Simulation summary

r²SCAN+rVV10 predicts that C₈H₆O₅Zn (No. 15) has a hole mass (along c) of 1.1 m_e and a hole mass (along b) of 2.1 m_e.

r2SCAN predicts that Ca₃Ag₂Sn (No. 164) has an absorption of a small sphere in water (400 to 700 nm) of 27 μm²/μm³ and an absorption of a small sphere in water (700 to 1350 nm) of 5.7 μm²/μm³.

r2SCAN gives SrNb6O16 (Amm2) a hole mass (along a) of 1.3 m_e, a hole mass (along c) of 7.6 m_e and a hole mass (along b) of 8.5 m_e.

r2SCAN gives Ti₅Ni₄Ru (No. 123) a mean interband ε2 from 800 to 2500 nm of 27.

r2SCAN predicts that Mg₂HfNb₃N₆ (No. 12) has a width of hyperbolic range of 0.57 eV and a mean interband ε2 from 800 to 2500 nm of 23.

r²SCAN+rVV10 gives PbGd₂Br₂ (No. 164) a largest spin moment within a sphere of 7.08 μB.

r2SCAN predicts that Ca₆Zn₁₆N (No. 229) (remark: metallic, and in good metals electrons carry most of the heat) has a bulk over shear modulus of 2.13, a longitudinal sound speed of 4.46 km/s, a transverse sound speed of 2.40 km/s, a mean sound speed of 2.68 km/s, a Debye temperature of 305 K and a minimum lattice thermal conductivity of 0.76 W/(m K).

r2SCAN predicts that Ba₂Zn₃In₂ (No. 12) has an interband ε2 (3 eV) of 11 and an interband ε2 (5 eV) of 4.6.